DFT results

transition-state theory on r2SCAN+rVV10 run on amorphous Al2O3 with 7.2 OH per 100 Å² of surface, reaction C3H9Si* + H2 → C3H10Si + H* at a full inhibitor layer of (dimethylamino)trimethylsilane (bound by SiMe3(NMe2) + H* → SiC3H9* + C2H7N; 2.7 per nm²), 1.11 nm² cell, gas at 10 Pa (remark: this method missed its lab check on layers' densities and losses; one patch of a glass that a learned potential made; the slab has a lower form; with estimated vibrations) finished: log₁₀ of the Arrhenius prefactor for the surface reaction starting from the adsorbed state, in s⁻¹, at 250 °C = 10.2, log10 of the rate constant from the adsorbed state in s⁻¹ at 250 °C = -13.0
transition-state theory on r2SCAN+rVV10 run on bare tungsten(110), reaction Hf(NMe2)4 → Hf(NMe2)3* + NMe2* (Hf(NMe2)4 = tetrakis(dimethylamido)hafnium) at a full inhibitor layer of hexanethiol (bound by HexSH → C6H13S* + ½ H2; 6.1 per nm²), less one molecule per cell,, 1.48 nm² cell, gas at 10 Pa (remark: not checked against measurements; from a constrained structure, not a true saddle; the reference layer relaxed to a lower form; with estimated vibrations) finished: log₁₀ of the Arrhenius prefactor for the surface reaction starting from the adsorbed state, in s⁻¹, at 250 °C = 8.2, log10 of the rate constant from the adsorbed state in s⁻¹ at 250 °C = -57.1
transition-state theory on r2SCAN+rVV10 run on bare TiN(100), reaction [C6H5S]* + MoCl5 → Cl* + [C6H5S]MoCl4* at a full inhibitor layer of benzenethiol (bound by PhSH → C6H5S* + ½ H2; 2.8 per nm²), 1.78 nm² cell, gas at 10 Pa (remark: not checked against measurements; from a constrained structure, not a true saddle; the top lies beyond the product, and no barrier on the way was located; with estimated vibrations) finished: log₁₀ of the Arrhenius prefactor for the surface reaction starting from the adsorbed state, in s⁻¹, at 400 °C = 13.2
transition-state theory on r2SCAN+rVV10 run on amorphous Si3N4 film surface with NH2 and NH site densities of 4.3 and 4.3 nm⁻², respectively, reaction N-H* + Mo(MeCp)(CO)2(NO) → N-Mo(CO)2(NO)* + MeCpH (Mo(MeCp)(CO)2(NO) = dicarbonyl(methylcyclopentadienyl)(nitrosyl)molybdenum) at a full inhibitor layer of acetylacetone (enol) (bound by Hacac + NH2* → C5H7O2* + NH3; 3.4 per nm²), less one molecule per cell,, 1.16 nm² cell, gas at 10 Pa (remark: not checked against measurements; an unconfirmed saddle; its edge-sharing tetrahedra may be unusually reactive; one patch of a glass that a learned potential made; the slab has a lower form; with estimated vibrations) finished: log₁₀ of the Arrhenius prefactor for the surface reaction starting from the adsorbed state, in s⁻¹, at 250 °C = 11.7, log10 of the rate constant from the adsorbed state in s⁻¹ at 250 °C = -11.0
transition-state theory on r2SCAN+rVV10 run on amorphous SiO2 with 4.1 OH per 100 Å² of surface, reaction O-H* + Si2Cl6 → O-SiCl3* + SiHCl3, 1.45 nm² cell, gas at 10 Pa (remark: this method missed its lab check on sticking probabilities; a lower path may exist; one patch of a glass that a learned potential made; the slab has a lower form; with estimated vibrations) finished: log₁₀ of the Arrhenius prefactor for the surface reaction starting from the adsorbed state, in s⁻¹, at 250 °C = 11.4, log10 of the rate constant from the adsorbed state in s⁻¹ at 250 °C = -4.8
transition-state theory on r2SCAN+rVV10 run on bare Cu(111), reaction Hf(MeCp)2Me(OMe) → Hf(MeCp)2(OMe)* + Me* (Hf(MeCp)2Me(OMe) = methoxo(methyl)bis(methylcyclopentadienyl)hafnium) at a full inhibitor layer of acetic acid (bound by AcOH → C2H3O2* + ½ H2; 6.7 per nm²), less one molecule per cell,, 1.48 nm² cell, gas at 10 Pa (remark: not checked against measurements; an unconfirmed saddle; the inhibitors move aside, over an unknown barrier; with estimated vibrations) finished: log₁₀ of the Arrhenius prefactor for the surface reaction starting from the adsorbed state, in s⁻¹, at 250 °C = 11.6, log10 of the rate constant from the adsorbed state in s⁻¹ at 250 °C = -2.3
transition-state theory on r2SCAN+rVV10 run on bare ruthenium(0001), reaction [C2H3O2]* + Ru(EtCp)(NC4H4) → EtCp* + [C2H3O2]Ru(NC4H4)* (Ru(EtCp)(NC4H4) = (ethylcyclopentadienyl)(pyrrolyl)ruthenium) at a full inhibitor layer of acetic acid (bound by AcOH → C2H3O2* + ½ H2; 7.6 per nm²), less one molecule per cell,, 1.57 nm² cell, gas at 10 Pa (remark: not checked against measurements; from a constrained structure, not a true saddle; with estimated vibrations) finished: log₁₀ of the Arrhenius prefactor for the surface reaction starting from the adsorbed state, in s⁻¹, at 250 °C = 12.9, log10 of the rate constant from the adsorbed state in s⁻¹ at 250 °C = -33.6
transition-state theory on r2SCAN+rVV10 run on bare Mo(110), reaction [C5H14NSi]* + HfCl4 → Cl* + [C5H14NSi]HfCl3* at a full inhibitor layer of (dimethylamino)trimethylsilane (bound by SiMe3(NMe2) → SiC5H14N* + ½ H2; 2.0 per nm²), 1.54 nm² cell, gas at 10 Pa (remark: not checked against measurements; with estimated vibrations) finished: log₁₀ of the Arrhenius prefactor for the surface reaction starting from the adsorbed state, in s⁻¹, at 250 °C = 12.5, log10 of the rate constant from the adsorbed state in s⁻¹ at 250 °C = 4.6